Computed values

unsupported 6-cation-layer ZrO₂ (010) slab cleaved from the antipolar Pbca phase, indexed on a 10.1 × 5.3 × 5.1 Å cell, with 2 × (O replaced by NH) on each face per 51 Å² cell by r2SCAN+rVV10 (remark: not checked against measurements; sensitive to the arrangement of H) => absolute difference in E_vac between the top and bottom surfaces 0.00 eV, ionisation energy change ΔIE from the bare film (bulk band-edge reference, two-face average) -1.48 eV
a free-standing (001) film of 4 cation layers cut from monoclinic (P21/c) HfO2, with 2 H2O taken up on each face per 26 Å² cell by LDA on r2SCAN+rVV10 geometries (remark: not checked against measurements; sensitive to the arrangement of H) => absolute difference in E_vac between the top and bottom surfaces 0.01 eV
a free-standing (112) film of 6 cation layers cut from anatase (I41/amd) TiO2, with 1 × (O replaced by NH) on each face per 29 Å² cell by r2SCAN+rVV10 (remark: not checked against measurements; sensitive to the arrangement of H) => absolute difference in E_vac between the top and bottom surfaces 0.01 eV, ionisation energy change ΔIE from the bare film (bulk band-edge reference, two-face average) -0.98 eV
a free-standing (01-12) film of 8 cation layers cut from α (corundum, R-3c) Al2O3, indexed on a 4.8 × 4.8 × 13.0 Å cell, with 1 × (O replaced by NH) on each face per 24 Å² cell by r2SCAN on r2SCAN+rVV10 geometries (remark: not checked against measurements; sensitive to the arrangement of H) => absolute difference in E_vac between the top and bottom surfaces 0.00 eV
T-phase (P42/nmc) Hf₀.₅Zr₀.₅O₂ (101) film with 2 layers of metal ions and vacuum on both sides, indexed on a 3.6 × 3.6 × 5.2 Å cell, Hf and Zr in alternate planes, with 4 H2O taken up on each face per 45 Å² cell by r2SCAN+rVV10 (remark: not checked against measurements; sensitive to the arrangement of H) => absolute difference in E_vac between the top and bottom surfaces 0.02 eV, ionisation energy change ΔIE from the bare film (bulk band-edge reference, two-face average) -1.71 eV
freestanding Ga₂O₃ membrane with (2̄01) faces and 6 cation layers, taken from the β polymorph (C2/m), indexed on a 12.2 × 3.0 × 5.8 Å cell, 2×1 cell, with 2 NH3 taken up on each face per 45 Å² cell by LDA on r2SCAN+rVV10 geometries (remark: not checked against measurements; sensitive to the arrangement of H) => absolute difference in E_vac between the top and bottom surfaces 0.01 eV
a free-standing (110) film of 10 cation layers cut from zinc blende (F-43m) AlN, indexed on a 4.4 × 4.4 × 4.4 Å cell, 2×2 cell, with 5 H2O taken up on each face per 54 Å² cell by PBEsol on r2SCAN+rVV10 geometries (remark: not checked against measurements; sensitive to the arrangement of H) => absolute difference in E_vac between the top and bottom surfaces 0.00 eV